crystal	symmetry	functional	result
tetragonal Sr$_2$Pd$_3$AgBi$_4$	P$\bar{4}$m2, #115	r2SCAN+rVV10	atomic volume 26 Å³/atom
monoclinic BaAu$_4$Sn$_4$	C2/m, #12	DFT (r2SCAN)	avg. Bader vol. (Ba) 27.2 Å³; avg. Bader vol. (Au) 28.0 Å³; avg. Bader vol. (Sn) 24.4 Å³
monoclinic FrAgPS$_3$	C2/m, #12	r2SCAN+rVV10	density of states effective mass for electrons 1.0 m₀; effective density of states at the conduction band edge at 300 K 2.5e+19 per cm³; E$_{CB2}$ − E$_{CB1}$ 0.60 eV; effective hole mass 2.2 m₀; hole DOS mass m$_{dh}$ 2.5 m₀; effective valence band density of states (300 K) 1e+20 per cm³
tetragonal Sr$_2$Ag$_4$AlSn$_3$	P$\bar{4}$m2, #115	DFT (r2SCAN)	reflectance at 450 nm 42 %; reflectance at 550 nm 50 %; reflectance at 633 nm 65 %; reflectance at 650 nm 66 %
trigonal Cs$_3$Ac(AsO$_4$)$_2$	P$\bar{3}$m1, #164	r2SCAN + SOC	SOC-induced valence-band spin splitting 0.00 meV; spin-splitting parameter α of the valence band 0.00 eV Å; spin splitting Δ$_{CB}$ 0.00 meV; CB spin-splitting coefficient α 0.00 eV Å
monoclinic Ba$_2$CaTaO$_6$	C2/m, #12	DFT (r2SCAN)	mean Bader charge on barium atoms 1.60 e; mean Bader charge on calcium atoms 1.57 e; mean Bader charge on tantalum atoms 2.99 e; mean Bader charge on oxygen atoms -1.29 e
Ca2AgGe3	Fmmm	DFT (r2SCAN)	imaginary part of the interband dielectric function at 3 eV 14; imaginary part of the interband dielectric function at 5 eV 6.7
Na2CdSn	P63/mmc	DFT (r2SCAN)	d$_{NN}$(Cd–Sn) 2.88 Å; nearest-neighbour Na–Na distance 3.33 Å
monoclinic VRh$_6$Ir$_2$	C2/m, #12	DFT (r2SCAN)	spectral width of the hyperbolic regime 0.00 eV; average imaginary part of the interband relative permittivity (800–2500 nm) 102
La3Au4Zn7	C2/m	DFT (r2SCAN)	enthalpy of formation -0.6 eV atom⁻¹
rhombohedral Sc$_4$Co$_2$NiIr	R$\bar{3}$m, #166	DFT (r2SCAN)	atomic volume 16 Å³/atom
CaAg2TeSe4	Imma	DFT (r2SCAN)	d$_{NN}$(Ag–Se) 2.82 Å; d$_{NN}$(Te–Se) 2.84 Å; d$_{NN}$(Ca–Se) 2.92 Å